With PET-MAD-S 1.6 (machine-learned potential), we obtain for tricopper silicide(111) surface (Pm-3m) (4.2 Å film) a surface energy of 1.2 J/m^2.
With LDA, we obtain for a neutral tellurium-on-antimony antisite defect (Te_Sb) (site 3 of 3) in a sheet of Sb1 Sc1 Se2 Te1 (30-atom cell) (remark: doubtful) a work function φ of 4.6 eV.
Calculations on a zirconium-on-tantalum substitution (Zr_Ta) in Mo2 Ta1 V1 W4 (P-4m2) (1 in 4) with PBEsol yield an electronic DOS in a window of about ±0.4 eV centered on the Fermi energy of 0.486 states/eV per atom.
With vdW-DF2, we obtain for Y4SnSiS2 (I-4m2) an atomic volume of 26 Å3/atom.
With PET-MAD-S 1.6 (machine-learned potential), we obtain for C6 Ca3 Mg1 (Pm) a Debye temperature from elastic constants of 438.1 K.
Calculations on Ga2GeO5 (Pnnm) with CAM-B3LYP yield a calculated largest E_g near the Fermi energy of 7.634 eV and a calculated energy of the lowest unoccupied state relative to the highest occupied state of 7.634 eV.
Calculations on Pd1 Se2 Sn1(11-20) surface (R-3m) (5.9 Å film) with PBEsol yield an electronic DOS in a window of about ±0.2 eV centered on the Fermi energy of 0.597 states/eV per atom.
With r2SCAN, we obtain for a scandium-on-vanadium substitution (Sc_V) in Ca1 O5 V2 (Pmmn) (1 in 8) (remark: doubtful: the moment doesn't fit the electron count, so bands are partly filled on this k-mesh) a total spin moment m_s of the cell of 0.594 μ_B and a maximum local spin moment of 0.756 μ_B.